DFT results

When the aqueous-phase ligand substitution [Cu(H₂O)₆]²⁺ + C₃H₆NO₂⁻ → [Cu(C₃H₆NO₂)(H₂O)₄]⁺ + 2 H₂O (ligand, in any protonation state: β-alaninate) is calculated with PBE0-D3(BJ)/SMD//B3LYP-D4 with no outer waters (remark: the same calculation in ωB97M-V/SMD missed its lab check; the method's mean absolute error on like measurements is 8.8 log units), the log10 of the binding constant at 25 °C is 20.0.
When a Zn atom (bonded to 5 O at 2.01 to 2.18 Å) in amorphous phase of In-Ga-Zn-O with 10:1:1 cation stoichiometry (non-defective cell, melt-quench realization 2) is calculated with LAK on r2SCAN geometries (remark: such values missed their lab check; a learned potential made the glass), the quadrupole coupling C_Q of ⁶⁷Zn is 26.3 MHz.
We ran DD-r2SCAN on a pair made of a carbon substitutional on nitrogen and a boron substitutional on silicon in beta-Si₃N₄ (ground-state structure at each charge state q) (remark: not checked against measurements) and found that its relaxation volume (charge -1, Fermi level at the valence band top) is -2.8 Å³ and its relaxation volume (charge -1, Fermi level at the conduction band bottom) is -5.0 Å³.
When an isolated pair of neutral He and Y atoms (lowest electronic state found, positive if the Y end is positive) is calculated with scalar-relativistic r2SCAN, the dipole moment (1.3 Å apart) is 0.58 D, the dipole moment (1.4 Å apart) is 0.16 D, the dipole moment (1.5 Å apart) is -0.22 D, the dipole moment (1.6 Å apart) is -0.54 D, the dipole moment (1.8 Å apart) is -1.01 D and the dipole moment (2 Å apart) is -1.27 D.